## tetragonal TiNi<sub>15</sub>Al<sub>4</sub> (P4/mmm, No. 123)
LDA results
theoretical electronic band gap: 0.00 eV

## orthorhombic Ba<sub>2</sub>SrTi<sub>3</sub>O<sub>9</sub> (Cmmm, No. 65), P = 20 GPa
GLLB-SC results
electron effective mass m*: 0.68 m_0

## orthorhombic Lu<sub>2</sub>CrMn<sub>3</sub> (Cmcm, No. 63)
PBE results
largest single-site spin moment (m<sub>max</sub>): 2.120 μB

## orthorhombic Sn<sub>2</sub>ZnS<sub>2</sub>Se (Imm2, No. 44)
PBEsol results
average volume per atom: 26.2 Å^3/atom

## rhombohedral Bi<sub>2</sub>Te<sub>2</sub>Se (R-3m, No. 166), -4.5% (0001) biaxial strain, out-of-plane dimension fixed
LDA results
strain energy: 49.31 meV/atom
mean in-plane stress σ<sub>∥</sub> (positive = tensile): -6.183 GPa

## rhombohedral Al<sub>4</sub>NP<sub>3</sub> (R3m, No. 160), keeping the Ga<sub>4</sub>NP<sub>3</sub> lattice
r2SCAN results
theoretical lowest direct band-gap energy E<sub>dir</sub>: 0.906 eV

## tetragonal Pb<sub>2</sub>HfSnO<sub>6</sub> (P4/mmm, No. 123)
SevenNet-l3i5 (machine-learned potential) results
lowest ω<sub>opt</sub>(Γ) (< 0 if imaginary): -101.4 1/cm

## SnGe2C (P3m1)
rev-vdW-DF2 results
average volume per atom: 18.7 Å^3/atom